Computed values

PBEsol+D3(BJ) predicts that CdI2-type SiS2 has a calculated Eg (direct) of 2.008 eV.

SevenNet-0 (machine-learned potential) gives Mn5Ru (Amm2) a lowest ω_opt(Γ) (< 0 if imaginary) of 76.32 cm-1.

HSE06 predicts that Cd3Sn3S4Se2 (C2/m) (keeping the Pb3Sn3S4Se2 lattice) has a calculated Eg (direct) of 1.080 eV.

r²SCAN gives PdCo2Pt5Ni2 (P2/m) ([100] axis strained uniaxially by -1%) a mean atomic volume of 13.6 A^3/atom.

evGW@r2SCAN gives Ga4AlBP6 (P3m1) a calculated E_gap of 1.73 eV.

r²SCAN predicts that AgIr2Cu21 (P2/m) has an average DOS within approximately ±0.4 eV of the Fermi level of 0.431 states/eV per atom.

PBEsol gives Y2Pt4PbGa (P-3m1) an average DOS within approximately ±0.2 eV of the Fermi level of 0.558 states/eV per atom.

MACE-MPA-0 (machine-learned potential) gives Fe5Co4Pd (P4/mmm) a bulk elastic modulus of 192 GPa.

PET-OMat-S (machine-learned potential) predicts that In3Al2As5 (C2/m) has a mean atomic volume of 21.7 A^3/atom.

SOGGA predicts that RuNi3Cu3Al (R3m) has an average DOS within approximately ±0.2 eV of the Fermi level of 0.956 states/eV per atom.

r²SCAN predicts that Li7TaO6 (R3) (under +1.5% shear between [11-20] and [1-100]) (remark: doubtful) has a conduction-band effective mass of 2.68 m₀.

PET-OMAD-S (machine-learned potential) gives Pt2Co2GeSi3 (Pm) a mean atomic volume of 13.3 A^3/atom.

GFN1-xTB (tight binding) gives PtMoS4 (C2/m) (remark: doubtful: it relaxed to a cell whose proportions differ from the given one's by over 8%) a mean atomic volume of 17.4 A^3/atom.

LDA (VWN) predicts that cubic AgTaO3 (keeping the KTaO3 lattice) has a mh* (harmonic average over directions) of 1.598 m₀.

PBEsol gives Al3B2Sb5 (I-4m2) a mean atomic volume of 24.4 A^3/atom.

PET-OMat-S (machine-learned potential) predicts that CrAs2 (Pa-3) has a bulk elastic modulus of 92 GPa.

TPSS predicts that CoTi2S4 (C2/m) (at 6 GPa) has a calculated E_gap of 0.00 eV.

WC gives HgTe (P6_3/mmc) (external pressure of 4 GPa) a Fermi velocity averaged over the Fermi surface of 2.965 10⁵ m/s.

LDA predicts that NaSnCl3 (Pm) has a mh* (harmonic average over directions) of 1.425 m₀.

r2SCANh gives C10H22MgN4O16P4 (P-1) (external pressure of 8 GPa) a calculated Eg (direct) of 5.292 eV.

LAK predicts that Pt2Si3 (P6_3/mmc) (external pressure of 12 GPa) has a calculated E_gap of 0.00 eV.

PBEsol predicts that Al2SSeTe (Cm) has a Hill shear modulus of 17.78 GPa, a modulus of elasticity (Hill average) of 44.18 GPa, a Poisson's ratio (Voigt–Reuss–Hill average) of 0.242, a vL (polycrystal) of 3.732 km/s and a transverse sound velocity vt of the polycrystalline aggregate of 2.176 km/s.

SOGGA gives BeHg4Se5 (I-4) ((100) in-plane biaxial strain of +1.6%) a strain energy of 2.299 meV per atom and a mean in-plane stress (negative in compression) of 0.924 GPa.

HSE06+D3(BJ) predicts that C6H10N2O4 (Ibam) has a calculated E_gap of 2.41 eV.